| Formula | Space group | Case | Method | Remark | Result |
|---|---|---|---|---|---|
| Cd4HgO5 | C2/m | +3.6% (001) biaxial strain | DFT-PBEsol | - | energy relative to the unstrained cell 15.64 meV/atom; mean in-plane stress, positive in tension 4.971 GPa |
| RhAl2Cu2 | P4/m | -1.5% (001) biaxial strain | PET-MAD-S 1.6 (machine-learned potential) | doubtful: it relaxed to a cell whose proportions differ from the given one's by over 8% | energy relative to the unstrained cell 1.893 meV/atom; mean in-plane stress, positive in tension -1.474 GPa |
| BaHfAsPO8 | Cm | +2.4% biaxial strain in (100), no Poisson relaxation | DFT-r2SCAN | - | energy relative to the unstrained cell 9.318 meV/atom; mean in-plane stress, positive in tension 4.246 GPa |
| S | P3221 | +1.5% uniaxial strain parallel to [0001] | rev-vdW-DF2 | doubtful: it relaxed to a cell whose proportions differ from the given one's by over 8% | energy relative to the unstrained cell 2.016 meV/atom; uniaxial stress, positive in tension 1.812 GPa |
| L12-ordered CoPt3 | - | +1% uniaxial strain parallel to [001] | MEAM (force field) | - | energy relative to the unstrained cell 0.648 meV/atom; uniaxial stress, positive in tension 1.468 GPa |
| InGaPSb | P2221 | +2% (001) biaxial strain | DFT-r2SCAN | - | energy relative to the unstrained cell 5.574 meV/atom; mean in-plane stress, positive in tension 1.635 GPa |
| A15 Zr3Au | - | +3% biaxial strain in (111), no Poisson relaxation | PET-OMat-S (machine-learned potential) | - | energy relative to the unstrained cell 29.73 meV/atom; mean in-plane stress, positive in tension 7.158 GPa |
| La3AuN3 | P4/mmm | under uniaxial strain of +2.25% in the [100] direction, other dimensions fixed | PET-OMAD-S (machine-learned potential) | - | energy relative to the unstrained cell 5.408 meV/atom; uniaxial stress, positive in tension 3.739 GPa |
| Ba2HgSbBi | Cmc21 | +1.5% biaxial strain in (001), no Poisson relaxation | SevenNet-l3i5 (machine-learned potential) | - | energy relative to the unstrained cell 2.967 meV/atom; mean in-plane stress, positive in tension 0.747 GPa |
| La4Ni3PtO10 | P-1 | -2% (001) biaxial strain | SevenNet-l3i5 (machine-learned potential) | - | energy relative to the unstrained cell 5.343 meV/atom; mean in-plane stress, positive in tension -3.187 GPa |
| MgLa2CrO6 | R-3 | +1.6% (0001) biaxial strain | MACE-MPA-0 (machine-learned potential) | - | energy relative to the unstrained cell 6.141 meV/atom; mean in-plane stress, positive in tension 4.984 GPa |
| La3FeAl2O9 | Cmmm | -1.6% uniaxial strain along [010] | PET-OMat-S (machine-learned potential) | - | energy relative to the unstrained cell 2.620 meV/atom; uniaxial stress, positive in tension -4.775 GPa |
| Mg2Ge2P3As | Pm | -2% uniaxial strain parallel to [001] | DFT-PBEsol | - | energy relative to the unstrained cell 1.676 meV/atom; uniaxial stress, positive in tension -1.042 GPa |
| Ir3Te4 | R-3m | +1.6% biaxial strain in (11-20), no Poisson relaxation | DFT-r2SCAN | doubtful: two programs disagree under PBEsol | energy relative to the unstrained cell 4.018 meV/atom |
| β-acetonitrile (C2H3N) | - | under uniaxial strain of +4.5% in the [010] direction, other dimensions fixed | r2SCAN+D3(BJ) | - | energy relative to the unstrained cell 1.162 meV/atom; uniaxial stress, positive in tension 0.785 GPa |
| Li3N | P6/mmm | +2% biaxial strain in the (0001) plane, other dimensions held | DFT-PBEsol | - | energy relative to the unstrained cell 4.029 meV/atom; mean in-plane stress, positive in tension 2.843 GPa |